Simulation summary

bare β-Si3N4(0001), surface N atom (bonded to 3 Si; 0.4 Å below the adsorbate-free surface's top heavy atom; one of 2 alike) beside reacted NF3 (split into N (on N) and 3 × F (on Si)), coverage 0.67 per nm²
functional: r2SCAN ΔSCF on r2SCAN+rVV10 geometries
remark: its lab check passed, but had no case like this; the surface is metastable, as it has a lower form; other products may be lower
binding energy Eb of the nitrogen 1s level with respect to the vacuum level of the surface without adsorbates (calibrated to one measured line): 402.47 eV
XPS chemical shift of N 1s from the substrate component: -0.17 eV
initial-state contribution to the N 1s core-level shift relative to the substrate peak: -0.13 eV
final-state contribution to the N 1s core-level shift relative to the substrate peak: -0.04 eV

clean Au(111) surface after uptake of 10.3 F atoms/nm², reaction 1/2 F2(g) → F(surface), cell area 0.87 nm²
functional: RPBE//r2SCAN+rVV10
remark: r2SCAN+rVV10 missed its lab check; a rebuilt layer, which a real surface needn't reach
average ΔE of reaction over the coverage range from zero to the present coverage: -1.33 eV
mean energy change of the reaction on going from 6.9 nm⁻² to this coverage: -1.25 eV

tungsten carbide WC [P-6m2], Br diffusing interstitially, resting configuration: Br on an C site, C pushed out, highest-energy saddle for in-plane (001) diffusion, Br bonded to 3 C and 6 W, C atoms shifted from lattice positions
functional: DFT-r2SCAN
q_Bader(Br): -0.66 e
V_Bader(Br): 13.2 Å3

3C-SiC [F-43m], Cr on Si's site, 3C polytype, charge 0, spin 1, about Td symmetry, nucleus: C with 3 Si at 1.88 Å and 1 Cr at 1.95 Å, 1.95 Å from the atom with the most spin, mean of 4 alike
functional: DFT-HSE06
A(¹³C) principal value (smallest in magnitude): -21.4 MHz
¹³C hyperfine principal value A2 (intermediate in magnitude): -21.4 MHz
largest-magnitude principal value of the ¹³C hyperfine tensor: -25.9 MHz
core contribution to A_iso(¹³C): 4.92 MHz